ScCuIn (P6_3/mmc), neutral vacant indium site, 36-atom supercell, elemental reference states by GGA-PBEsol -> E_form 2.32 eV
RhPdCuAl (F-43m), neutral antisite aluminum on the rhodium sublattice, 32-atom supercell, elemental reference states by GGA-PBEsol -> E_form 0.88 eV
Al6As5Sb (C222), neutral aluminum self-interstitial, 24-atom supercell, elemental reference states by LAK (remark: doubtful: it includes the strain energy of another functional's geometry) -> E_form 4.15 eV
MgAg5Ga6 (C2/m), neutral vacant gallium site (site 2 of 2), 36-atom supercell, elemental reference states by LDA (remark: doubtful: it includes the strain energy of another functional's geometry) -> E_form 0.58 eV
Ta3V3Rh2 (R32), neutral vacant tantalum site, 32-atom supercell, elemental reference states by GGA-PBEsol -> E_form 3.70 eV
Ga2TeS, neutral antisite sulfur on the tellurium sublattice in a sheet, 32-atom supercell, elemental reference states by r²SCAN -> E_form -0.73 eV
VAu6Cu (Pmmm), neutral antisite vanadium on the copper sublattice, 32-atom supercell, elemental reference states by AM05 (remark: doubtful: it includes the strain energy of another functional's geometry) -> E_form 0.62 eV
PbReF6 (R-3), neutral rhenium self-interstitial, 32-atom supercell, elemental reference states by HSE (remark: doubtful: it includes the strain energy of another functional's geometry) -> E_form 4.45 eV
Ag6TaNbS8 (P-4m2), neutral antisite niobium on the silver sublattice (site 2 of 3), 32-atom supercell, elemental reference states by r²SCAN -> E_form 0.21 eV
TiNiSi4 (C2/m), neutral Ni-on-Si antisite (next to 1 Ni, 3 Si and 3 Ti), 36-atom cell, from the pure elements by LDA (remark: doubtful: it includes the strain energy of another functional's geometry) -> E_form 0.44 eV
Sr3Ag8In3 (C2/m), neutral vacant indium site (next to 6 Ag and 2 In), 28-atom supercell, elemental reference states by TM (remark: doubtful: it includes the strain energy of another functional's geometry) -> E_form 1.42 eV
LiTlSSe (I212121), neutral S vacancy, 32-atom cell, from the pure elements by HSE -> E_form 1.41 eV
potassium manganese trichloride (KMnCl3) (P2_1/m), neutral fluorine interstitial, 30-atom supercell, elemental reference states by r²SCAN (remark: not the ground state) -> E_form -2.50 eV
V2Ir3Pt3 (P-6m2), neutral Ir-on-Pt antisite, 24-atom cell, from the pure elements by OFR2 (remark: doubtful: it includes the strain energy of another functional's geometry) -> E_form -0.20 eV
NaBa3NbO6 (R-3c), neutral vacant niobium site, 44-atom supercell, elemental reference states by r²SCAN -> E_form 16.25 eV
NbSnPtS6 (P3m1), neutral vacant sulfur site (site 2 of 6), 36-atom supercell, elemental reference states by rVV10 -> E_form 1.38 eV